We ran LAK on r2SCAN geometries on ZnSe (F-43m) with Na on 1.56% of the Zn sites (3.4×10²⁰ cm⁻³) (periodic array of neutral dopants, at the undoped r2SCAN lattice, no spin-orbit coupling) (remark: not checked against measurements) and found that its E$_F$ depth below E$_V$ (undoped host in the RBA, same hole density p) is 0.089 eV and its D(E$_F$) for rigid bands of the pure host at matched hole density is 5.8e+21 per eV per cm³. We ran DFT (r2SCAN) on cubic niobium nitride in Fm$\bar{3}$m, cubic ((110)[1$\bar{1}$0] shear at a constant hydrostatic pressure of 8 GPa, other stress components relaxed, stress and strain relative to the hydrostatic state) (remark: in r2SCAN the structure is unstable, or nearly so, even before it's strained) and found that its strain normal to the shear plane at 19.2% shear strain is 9.8 % and its strain normal to the shear plane at 21% shear strain is 15.2 %. We ran DFT (r2SCAN) on an In atom (bonded to 5 O and 1 H; to 5 O without the defect; 2.00 Å from the defect) at interstitial H (charge -1; as H on metal; nearest metals In at 1.8 Å, In at 2.0 Å, Zn at 2.5 Å, Zn at 2.7 Å and In at 2.9 Å) in amorphous In-Ga-Zn oxide (In:Ga:Zn = 5:1:3) (remark: not checked against measurements; a learned potential made the glass; usually not the lowest form at this charge; without the cell's charged background, about 0.2 eV higher per unit of positive charge; with the core hole its sign may differ) and found that its initial-state In 1s binding energy relative to the average for indium in the defect-free film is 0.10 eV and its initial-state In 1s core-level binding energy shift relative to the same atom in the defect-free structure is -0.15 eV. We ran DFT (r2SCAN) on a Ga atom (bonded to 4 O; 3.21 Å from the defect) at an O vacancy holding one H (charge +1; as H on metal; the missing O was bonded to 3 In; nearest metals In at 2.1 Å, In at 2.2 Å, In at 2.6 Å, Ga at 2.7 Å and Ga at 3.2 Å) in amorphous In-Ga-Zn oxide (In:Ga:Zn = 2:1:3) (remark: such values missed their lab check; a learned potential made the glass) and found that its nuclear quadrupole coupling constant C_Q of ⁷¹Ga is -22.2 MHz and its EFG tensor asymmetry is 0.58.